DFT results

HSE06 gives the beryllium-vacancy pair (Be_Ga–V_As) in GaAs (charge +1, spin 1/2, about Cs symmetry, nucleus: As with 4 Ga at 2.45 to 2.47 Å, 2.46 Å from the atom with the most spin, mean of 2 alike) (remark: this charge is never the stable one; the isotropic part lacks core polarization; in a test radical the isotropic part was over 25% off the all-electron value) a principal ⁷⁵As hyperfine value (smallest in size) of 17.2 MHz, a principal ⁷⁵As hyperfine value (middle in size) of 20.7 MHz and a principal ⁷⁵As hyperfine value (largest in size) of 56.7 MHz.